{"formula": "α-quartz silicon(IV) oxide", "sg": "P3221", "case": "Cr_{i} defect", "xc": "DFT-HSE06", "remark": "a lower state may be missing; less sure for a partly filled d or f shell; the host's gap may be too narrow; the guest may have taken a host atom's site; this method missed its lab check", "(0/2−) transition level above the valence band [eV]": 7.03, "(0/2−) transition level below the conduction band [eV]": 0.79}
{"formula": "ordered In0.75Al0.25As", "sg": "P-43m", "case": "bismuth incorporated on the aluminum sublattice, an ordered alloy", "xc": "DFT-HSE06", "remark": "spin-orbit coupling matters here, and is left out", "(+/0) donor level above the valence band [eV]": 0.70, "donor ionization energy (+/0) [eV]": 0.34}
{"formula": "beta-gallium sesquioxide", "sg": "C2/m", "case": "Nb_{Ga} defect, on the Ga site with 6 O neighbours at a mean 2.00 Å, net spin 0 μB at charge +2 and 1 μB at charge +1", "xc": "DD-r2SCAN", "(2+/+) double donor level above the valence band [eV]": 3.61, "(2+/+) double donor level below the conduction band [eV]": 1.93}
{"formula": "ordered Mg0.5Zn0.5O", "sg": "Pmc21", "case": "C_{i} defect, an ordered alloy", "xc": "r2SCAN with HSE06 band edges", "remark": "a lower state may be missing; the host's gap may be too narrow", "(+/0) donor level above the valence band [eV]": 2.88, "donor ionization energy (+/0) [eV]": 0.98}
{"formula": "an extra Au atom in hydrogenated amorphous silicon nitride (SiN:H) with 20% H", "case": "mean over cells' lowest sites", "xc": "DFT-r2SCAN", "remark": "not checked against measurements; the glass is a bond-switching model; the guest binds to a flaw of the glass in some cells; inside a band", "(3+/+) transition level above the valence band [eV]": -0.11}
{"formula": "ordered Hf0.5Zr0.5O2", "sg": "Cmmm", "case": "Cu_{Hf} defect", "xc": "G0W0@r2SCAN + r2SCAN relaxation energies", "remark": "less sure for a partly filled d or f shell; the host's gap may be too narrow; a doubtful quasiparticle; not converged with the cell's size; not checked against measurements", "(2−/3−) triple acceptor level above the valence band [eV]": 4.68}
{"formula": "hafnium(IV) silicate (HfSiO4)", "sg": "I41/amd", "case": "Cd_{Si} defect", "xc": "DD-RSH-CAM", "(+/2−) transition level above the valence band [eV]": 3.11, "(+/2−) transition level below the conduction band [eV]": 5.79, "(2−/4−) transition level above the valence band [eV]": 7.97, "(2−/4−) transition level below the conduction band [eV]": 0.93}
{"formula": "Sn atom dissolved interstitially in amorphous La2O3", "case": "mean over cells' lowest sites", "xc": "DFT-r2SCAN", "remark": "not checked against measurements; a learned potential made the glass", "(4+/2+) transition level above the valence band [eV]": 1.35, "(2+/0) transition level above the valence band [eV]": 2.92}
{"formula": "extra silver atom in sp² amorphous BN", "case": "mean over cells' lowest sites", "xc": "PBEsol on r2SCAN geometries", "remark": "not checked against measurements; the glass is a bond-switching model; the guest binds to a flaw of the glass in some cells; charge or spin leaves the guest in some cells; a charge between them is left out, as it didn't stay on the guest", "(+/−) transition level above the valence band [eV]": 1.46}
{"formula": "zinc-blende boron monophosphide", "sg": "F-43m", "case": "Pt_{B} defect", "xc": "DFT-HSE06", "remark": "spin-orbit coupling matters here, and is left out; less sure for a partly filled d or f shell", "(+/0) donor level above the valence band [eV]": 0.78, "donor ionization energy (+/0) [eV]": 1.18, "acceptor ionization energy (0/−) [eV]": 1.56, "(0/−) acceptor level below the conduction band [eV]": 0.40}
{"formula": "an extra Ir atom in amorphous Ga2O3", "case": "mean over cells' lowest sites", "xc": "DFT-r2SCAN", "remark": "not checked against measurements; a learned potential made the glass; charge or spin leaves the guest in some cells", "(+/−) transition level above the valence band [eV]": 2.55}
{"formula": "4H-carborundum", "case": "nearest-neighbor C_{i}–H_{i} pair, net spin 1 μB at charge 0 and 0 μB at charge -1, in a metastable form at charge -1", "xc": "DD-r2SCAN", "acceptor ionization energy (0/−) [eV]": 2.92, "(0/−) acceptor level below the conduction band [eV]": 0.58}
{"formula": "lead zirconate titanate 50/50 (Pb2ZrTiO6)", "sg": "R3m", "case": "Mn_{Zr} defect", "xc": "DD-RSH-CAM", "remark": "less sure for a partly filled d or f shell; this method missed its lab check", "(3+/0) transition level above the valence band [eV]": 0.50, "(3+/0) transition level below the conduction band [eV]": 3.91, "acceptor ionization energy (0/−) [eV]": 0.95, "(0/−) acceptor level below the conduction band [eV]": 3.47, "(−/2−) double acceptor level above the valence band [eV]": 1.60, "(−/2−) double acceptor level below the conduction band [eV]": 2.82}
{"formula": "an extra Ga atom in amorphous SiO2 with one OH group to six Si", "case": "mean over cells' lowest sites", "xc": "PBEsol on r2SCAN geometries", "remark": "not checked against measurements; the glass is a bond-switching model", "(3+/+) transition level above the valence band [eV]": 0.32, "(+/0) donor level above the valence band [eV]": 4.25}
{"formula": "B-diniobium pentoxide", "case": "Cu_{Nb} defect", "xc": "DFT-HSE06", "remark": "less sure for a partly filled d or f shell; the host's gap is unsure; this method missed its lab check", "(3+/+) transition level above the valence band [eV]": 1.01, "(3+/+) transition level below the conduction band [eV]": 3.07, "(+/0) donor level above the valence band [eV]": 1.33, "donor ionization energy (+/0) [eV]": 2.75, "(0/3−) transition level above the valence band [eV]": 1.81, "(0/3−) transition level below the conduction band [eV]": 2.27}
{"formula": "1T-hafnium(IV) sulfide", "sg": "P-3m1", "case": "Pd_{Hf} defect", "xc": "DFT-HSE06", "remark": "less sure for a partly filled d or f shell; a lower state may be missing", "acceptor ionization energy (0/−) [eV]": 1.19, "(0/−) acceptor level below the conduction band [eV]": 0.67, "(−/2−) double acceptor level above the valence band [eV]": 1.55, "(−/2−) double acceptor level below the conduction band [eV]": 0.32}
{"formula": "freestanding 1T-SnS2 monolayer with one Cr adatom", "xc": "rev-vdW-DF2", "remark": "the adatom has sunk in, nearly as a split interstitial; such values missed their lab check", "(+/0) donor level above the valence band [eV]": 0.82, "donor ionization energy (+/0) [eV]": 0.67, "defect level ε(+1/0) with respect to the vacuum level [eV]": -6.13}
{"formula": "tetragonal BaTiO3", "sg": "P4mm", "case": "Br on O's site, on the 1b site with 2 Ti neighbours at a mean 2.05 Å", "xc": "r2SCAN with HSE06 band edges + a hydrogenic model with r2SCAN's band mass", "remark": "the perfect host is probably unstable at 0 K; the host's gap is unsure; this method missed its lab check", "(+/0) donor level above the valence band [eV]": 3.31, "donor ionization energy (+/0) [eV]": 0.00}
{"formula": "MgO", "sg": "Fm-3m", "case": "Zn on Mg's site, net spin 1 μB at charge +1 and 0 μB at charge 0", "xc": "DFT-r2SCAN", "remark": "one charge would lose its carrier to a band; this method missed its lab check", "(+/0) donor level above the valence band [eV]": -0.14, "donor ionization energy (+/0) [eV]": 5.83}
{"formula": "interstitial Nb in a-SiN:H with 20 at.% H", "case": "mean over cells' lowest sites", "xc": "DD-PBE0 on r2SCAN geometries", "remark": "not checked against measurements; the glass is a bond-switching model; the guest binds to a flaw of the glass in some cells", "(4+/3+) transition level above the valence band [eV]": 0.85, "(3+/2+) triple donor level above the valence band [eV]": 1.83}
{"formula": "ordered In0.25Al0.75As", "sg": "P-43m", "case": "Ni_{In} defect, an ordered alloy", "xc": "r2SCAN with HSE06 band edges", "remark": "less sure for a partly filled d or f shell; this method missed its lab check", "acceptor ionization energy (0/−) [eV]": 0.83, "(0/−) acceptor level below the conduction band [eV]": 1.32, "(−/2−) double acceptor level above the valence band [eV]": 1.75, "(−/2−) double acceptor level below the conduction band [eV]": 0.40}
{"formula": "Al7 B1 N8", "sg": "Cm", "case": "Er_{Al} defect, an ordered alloy, on the 4b site with 4 N neighbours at a mean 1.90 Å", "xc": "G0W0@r2SCAN + r2SCAN relaxation energies", "remark": "the carriers may be the host's own; the host's gap may be too narrow; not converged with the cell's size; not checked against measurements; 4f levels left out", "(2+/0) transition level above the valence band [eV]": 1.28}
{"formula": "ferroelectric orthorhombic zirconium(IV) oxide", "case": "Fe_{i} defect", "xc": "G0W0@r2SCAN + r2SCAN relaxation energies", "remark": "a lower state may be missing; less sure for a partly filled d or f shell; the host's gap may be too narrow; not converged with the cell's size; not checked against measurements", "(3+/2+) triple donor level above the valence band [eV]": 2.18, "(−/2−) double acceptor level above the valence band [eV]": 4.99}
{"formula": "ordered In0.5Al0.5P", "sg": "P-4m2", "case": "Cl_{i} defect", "xc": "DD-RSH-CAM", "remark": "a lower state may be missing; a charge may not be stable; this method missed its lab check", "(+/0) donor level above the valence band [eV]": 1.34, "donor ionization energy (+/0) [eV]": 1.04, "acceptor ionization energy (0/−) [eV]": 1.43, "(0/−) acceptor level below the conduction band [eV]": 0.94}